Simulation summary

[r2SCAN] YNiRh2B (space group P4/mmm): Ni–B nearest-neighbor distance = 1.99 Å, Rh–B nearest-neighbor distance = 2.09 Å, Y–Rh nearest-neighbor distance = 2.88 Å
[r²SCAN+rVV10] C20H13BrO5 (space group P-1): C–H nearest-neighbor distance = 1.08 Å, C–O nearest-neighbor distance = 1.21 Å, shortest C–C distance = 1.37 Å, C–Br nearest-neighbor distance = 1.90 Å
[r2SCAN] GaMn2N (space group No. 194): Mn–N nearest-neighbor distance = 2.04 Å, Mn–Ga nearest-neighbor distance = 2.69 Å
[r2SCAN] Co2CaSiC (space group No. 63): Co–C nearest-neighbor distance = 1.72 Å, Co–Si nearest-neighbor distance = 2.33 Å, Ca–C nearest-neighbor distance = 2.57 Å
[r2SCAN] Sn2Al3Y3 (space group No. 63): shortest Al–Al distance = 2.65 Å, Al–Sn nearest-neighbor distance = 2.80 Å, Y–Al nearest-neighbor distance = 3.03 Å
[r²SCAN+U] NiHgGe2O6 (space group No. 15): Ge–O nearest-neighbor distance = 1.74 Å, Ni–O nearest-neighbor distance = 2.03 Å, Hg–O nearest-neighbor distance = 2.18 Å
[r2SCAN] VInZn2O6 (space group No. 15): V–O nearest-neighbor distance = 1.67 Å, Zn–O nearest-neighbor distance = 2.00 Å, In–O nearest-neighbor distance = 2.10 Å
[r²SCAN+rVV10] Sn2In2Se5 (space group No. 12): In–Se nearest-neighbor distance = 2.51 Å, Sn–Se nearest-neighbor distance = 2.79 Å
[r2SCAN] MnGeO (space group Imm2): Ge–O nearest-neighbor distance = 2.01 Å, Mn–O nearest-neighbor distance = 2.04 Å, shortest Ge–Ge distance = 2.70 Å
[r²SCAN+rVV10] BiK3Cl6 (space group No. 14): Bi–Cl nearest-neighbor distance = 2.71 Å, K–Cl nearest-neighbor distance = 3.02 Å
[r²SCAN+rVV10] NaSrBr2Cl (space group Cmcm): Na–Cl nearest-neighbor distance = 2.71 Å, Sr–Cl nearest-neighbor distance = 2.90 Å, Na–Br nearest-neighbor distance = 2.95 Å
[r²SCAN+rVV10] GaNa2RbP2 (space group No. 72): Ga–P nearest-neighbor distance = 2.43 Å, Na–P nearest-neighbor distance = 2.77 Å, shortest Rb–Rb distance = 3.32 Å
[r²SCAN+rVV10] C18H14BrNO2 (space group P-1): C–H nearest-neighbor distance = 1.08 Å, C–N nearest-neighbor distance = 1.30 Å, C–O nearest-neighbor distance = 1.32 Å, shortest C–C distance = 1.35 Å, C–Br nearest-neighbor distance = 1.90 Å
[r2SCAN] HfTi2Ga2 (space group P4/mbm): shortest Ga–Ga distance = 2.51 Å, Ti–Ga nearest-neighbor distance = 2.63 Å, Hf–Ga nearest-neighbor distance = 2.88 Å
[r2SCAN] AgPtSbO6 (space group P-31c): Pt–O nearest-neighbor distance = 1.98 Å, Sb–O nearest-neighbor distance = 2.00 Å, Ag–O nearest-neighbor distance = 2.26 Å
[r²SCAN+rVV10] C5H6Br2N2O2 (space group Pnma): C–H nearest-neighbor distance = 1.09 Å, C–O nearest-neighbor distance = 1.21 Å, C–N nearest-neighbor distance = 1.35 Å, N–Br nearest-neighbor distance = 1.84 Å
[r2SCAN] PuMn2S4 (space group No. 63): Mn–S nearest-neighbor distance = 2.43 Å, Pu–S nearest-neighbor distance = 2.76 Å
[r2SCAN] Ga2CuTi3 (space group No. 123): Ti–Cu nearest-neighbor distance = 2.69 Å, shortest Ga–Ga distance = 2.79 Å, shortest Ti–Ti distance = 2.79 Å
[r2SCAN] SnMgY (space group No. 62): Mg–Sn nearest-neighbor distance = 2.89 Å, Y–Sn nearest-neighbor distance = 3.18 Å
[r²SCAN+rVV10] NpMgBa2S5 (space group No. 36): Mg–S nearest-neighbor distance = 2.37 Å, Np–S nearest-neighbor distance = 2.62 Å, Ba–S nearest-neighbor distance = 3.06 Å
[r2SCAN] Pt5TaMg4 (space group No. 123): Mg–Pt nearest-neighbor distance = 2.72 Å, Ta–Pt nearest-neighbor distance = 2.80 Å
[r²SCAN+rVV10] Bi7Sb (space group Cm): Bi–Sb nearest-neighbor distance = 2.98 Å, shortest Bi–Bi distance = 3.06 Å
[r2SCAN] Ba3La2UN6 (space group C2/m): U–N nearest-neighbor distance = 2.22 Å, La–N nearest-neighbor distance = 2.60 Å, Ba–N nearest-neighbor distance = 2.77 Å
[r²SCAN+rVV10] C6H6F4N2O3 (space group No. 4): H–O nearest-neighbor distance = 0.98 Å, H–N nearest-neighbor distance = 1.02 Å, C–H nearest-neighbor distance = 1.08 Å, C–O nearest-neighbor distance = 1.24 Å, C–F nearest-neighbor distance = 1.34 Å